First-principles data

Calculations on Cu₃Si (Pm3̄m, no. 221) with r2SCAN yield a net magnetic moment μ of 0.0 μ_B/atom.

With PBEsol, we obtain for Hf₃Ir₃Ta₂ (P6₃/mcm, no. 193) a net magnetic moment μ of 0.0 μ_B/atom.

With r2SCAN, we obtain for AsK₂Mn (P4/nmm, no. 129) a net magnetic moment μ of 0.0 μ_B/atom.

Calculations on AsNaNi (P4/nmm, no. 129) with r2SCAN yield a net magnetic moment μ of 0.0 μ_B/atom.

Calculations on Cl₃CsPb (I4/mcm, no. 140) with r2SCAN+rVV10 yield a net magnetic moment μ of 0.0 μ_B/atom.

With r2SCAN, we obtain for Ir₂PdSn₃Y₃ (P6̄2m, no. 189) a net magnetic moment μ of 0.0 μ_B/atom.

With r2SCANh, we obtain for AuLuO₂ (R3̄m, no. 166) a net magnetic moment μ of 0.0 μ_B/atom.

Calculations on RbAgPd2F6 (R32) with HSE06 yield a net magnetic moment μ of 0.0 μ_B/atom.

With r2SCAN, we obtain for Ag₂CsF₅ (P1̄, no. 2) a net magnetic moment μ of 0.0 μ_B/atom.

With PBEsol, we obtain for CoRhGe (Cmcm) a net magnetic moment μ of 0.0 μ_B/atom.

Calculations on K2NiF4-type Ba₂O₄Pb with r2SCAN+rVV10 yield a net magnetic moment μ of 0.0 μ_B/atom.

With r2SCAN, we obtain for CoKS₂ (Cmcm, no. 63) a net magnetic moment μ of 0.0 μ_B/atom.